{"compound": "2H-CuFeO2", "method": "r2SCAN+SOC", "m_orb(Fe) for M ∥ c [Bohr magnetons]": 0.024, "mL(Fe) with spins along the a direction [Bohr magnetons]": 0.017}
{"compound": "tetragonal TaNbFe", "space_group": "I4mm", "method": "r2SCAN+SOC", "m_orb(Nb) for M ∥ c [Bohr magnetons]": -0.039, "mL(Nb) with spins along the a direction [Bohr magnetons]": -0.043}
{"compound": "cubic MnRuIrSn", "space_group": "F-43m", "method": "r2SCAN+SOC", "Mn orbital moment for magnetization along [1 −1 1] [Bohr magnetons]": 0.040, "Ir orbital moment for magnetization along [1 −1 1] [Bohr magnetons]": -0.001, "Mn orbital moment for magnetization along [110] [Bohr magnetons]": 0.040, "Ir orbital moment for magnetization along [110] [Bohr magnetons]": 0.013}
{"compound": "monoclinic Cr2TaSe6", "space_group": "C2/m", "method": "r2SCAN+SOC", "orbital moment μL of Cr for b-axis magnetisation [Bohr magnetons]": 0.003, "orbital moment μL of Ta for b-axis magnetisation [Bohr magnetons]": -0.005, "orbital magnetic moment of chromium with spins along [0.46 0 1] [Bohr magnetons]": -0.001, "orbital magnetic moment of tantalum with spins along [0.46 0 1] [Bohr magnetons]": -0.013}
{"compound": "monoclinic MnGa2Se2S2", "space_group": "C2", "method": "r2SCAN+SOC", "orbital magnetic moment of manganese with spins along [1 0.63 0.35] [Bohr magnetons]": 0.009, "orbital magnetic moment of manganese with spins along [1 −0.75 −0.10] [Bohr magnetons]": 0.009}
{"compound": "cubic NbMnRhGa", "space_group": "F-43m", "method": "r2SCAN+SOC", "m_orb(Mn) for M ∥ c [Bohr magnetons]": 0.016, "m_orb(Rh) for M ∥ c [Bohr magnetons]": 0.008, "mL(Mn) with spins along the a direction [Bohr magnetons]": 0.017}
{"compound": "tetragonal TiMnCo2Rh2Al2", "space_group": "P-4m2", "method": "r2SCAN+SOC", "m_orb(Mn) for M ∥ c [Bohr magnetons]": 0.019, "m_orb(Co) for M ∥ c [Bohr magnetons]": 0.027, "mL(Mn) with spins along the a direction [Bohr magnetons]": 0.020}
{"compound": "hexagonal Ba2Mn2Sb2O", "space_group": "P6_3/mmc", "method": "r2SCAN+SOC", "m_orb(Mn) for M ∥ c [Bohr magnetons]": 0.022, "mL(Mn) with spins along the a direction [Bohr magnetons]": 0.013}
{"compound": "FePd6Au2", "space_group": "C2/m", "method": "r2SCAN+SOC", "mL(Fe) with spins along the a direction [Bohr magnetons]": 0.046, "orbital moment μL of Fe for b-axis magnetisation [Bohr magnetons]": 0.060}
{"compound": "tetragonal Ni8Ru", "space_group": "I4/mmm", "method": "r2SCAN+SOC", "m_orb(Ru) for M ∥ c [Bohr magnetons]": 0.053, "mL(Ru) with spins along the a direction [Bohr magnetons]": 0.056}
{"compound": "tetragonal VCo2Ir", "space_group": "P4/mmm", "method": "r2SCAN+SOC", "m_orb(V) for M ∥ c [Bohr magnetons]": -0.023, "mL(V) with spins along the a direction [Bohr magnetons]": -0.018, "mL(Ir) with spins along the a direction [Bohr magnetons]": 0.035}
{"compound": "orthorhombic V2CoPt3", "space_group": "Cmmm", "method": "r2SCAN+SOC", "orbital moment μL of Co for b-axis magnetisation [Bohr magnetons]": 0.077}